Simulation summary

According to HSE06, In substituting for Cd (site 2 of 3) in Cd3Zn3Se5Te (space group Cm, no. 8) (1 out of 9) (remark: doubtful: it includes the strain energy of another functional's geometry) has a ΔE_sub of 1.3 eV.
According to r²SCAN, Bi substituting for Zn in Ca5ZnO6 (space group C2/m, no. 12) (1 out of 4) has a ΔE_sub of 3.3 eV.
According to SCAN, P substituting for O in Li2O (space group P42/mnm) (1 in 8) (remark: doubtful: it includes the strain energy of another functional's geometry) has a ΔE_sub of 6.4 eV.
According to r²SCAN, F substituting for O (site 3 of 6) in ZnIn2VO6 (space group P1) (1 in 18) has a ΔE_sub of -0.8 eV.
At the mBEEF level, Ti substituting for Sc in ScTaCr4 (space group F-43m, no. 216) (1 out of 4) shows a ΔE_sub of -0.9 eV.
According to PBEsol, Ti substituting for Ta (8-fold site) in TaMo (space group I4/mmm, no. 139) (1 out of 16) has a ΔE_sub of 0.2 eV.
At the PBEsol level, Se substituting for S (site 2 of 3) in Pb3SnS4 (space group Pmn21, no. 31) (1 out of 16) shows a ΔE_sub of 0.1 eV.
At the r2SCAN+rVV10 level, Pt substituting for Ge in α-PbO2-type GeO2 (space group Pbcn) (1 in 16) shows a ΔE_sub of 3.9 eV.
According to r2SCAN+rVV10, Pb substituting for Al (next to 4 Pt) in Pt2CuAl3 (space group P-4m2, no. 115) (1 out of 12) (remark: doubtful: it includes the strain energy of another functional's geometry) has a ΔE_sub of 2.0 eV.
At the AM05 level, Pb substituting for Nb (5-fold site) in Ba2Nb5O9 (space group P4/mmm, no. 123) (1 out of 10) (remark: doubtful: it includes the strain energy of another functional's geometry) shows a ΔE_sub of 5.4 eV.
At the r²SCAN level, As substituting for Ge in Ti4Co7Ge6 (space group Im-3m) (1 in 12) shows a ΔE_sub of -0.1 eV.
According to PET-OMat-S (machine-learned potential), Zr substituting for Ti in SnB2TiO6 (space group R-3, no. 148) (1 out of 4) (remark: doubtful: the cells may differ in a second way, such as a distortion that only some of them made, so their differences needn't come from the stated change) has a ΔE_sub of -1.2 eV.
At the rev-vdW-DF2 level, Se substituting for S (site 2 of 4) in Y5S7 (space group C2/m, no. 12) (1 out of 21) (remark: doubtful: it includes the strain energy of another functional's geometry) shows a ΔE_sub of 0.8 eV.
According to r²SCAN, F substituting for H in perovskite LiNiH3 (1 out of 24) has a ΔE_sub of -2.5 eV.
According to PET-OMat-S (machine-learned potential), Ti substituting for W in Ta3W (space group P4/mmm, no. 123) (1 out of 8) has a ΔE_sub of 0.2 eV.
According to HSE06, Zn substituting for Cu (5-fold site) in LaCu2SnSb (space group Cmme, no. 67) (1 out of 12) has a ΔE_sub of 0.7 eV.